Computed values

With GLLB-SC, we obtain for the yttrium gallium aluminum nitride YGaAl₄N₆ (Cm) (+1% biaxial strain in the (001) plane) (remark: doubtful) a directional harmonic mean hole mass ⟨1/m_h*⟩⁻¹ of 1.810 m0.
Calculations on Fe₄Co₃Pt intermetallic (P4/mmm) (+2% biaxial strain in the (100) plane) with EAM (force field) yield an energy difference ΔE with respect to the unstrained lattice of 4.981 meV/atom and an average in-plane stress (tensile positive) of 3.542 GPa.
With TPSS, we obtain for Pt₃TeSe₅ (P3m1) (+1.6% biaxial strain in the (0001) plane) (remark: doubtful) a DOS within ~0.2 eV of E_F of 0.349 states/eV per atom.
Calculations on Ni₃PdGeSi₃ (Pm) with DFT (PBE) (remark: doubtful: it includes the strain energy of another functional's geometry) yield a formation energy of -0.4 eV/atom.
With DFT (r2SCAN), we obtain for ordered In₀.₇₅Al₀.₂₅N (Cmmm) an atomic volume of 12 Å^3/atom.
With DFT (PBE), we obtain for Zr2VCN2 (P-3m1) (remark: doubtful) an atomic volume of 11 Å^3/atom.
Calculations on WSTe (Pm) with optB88-vdW yield a theoretical band gap E_g of 0.0 eV.
With DFT (PBEsol), we obtain for wurtzite GaSb (P63mc) (-0.5% biaxial strain in the (0001) plane) a min. optical phonon freq. at Γ (imag. as negative) of 37.59 cm⁻¹.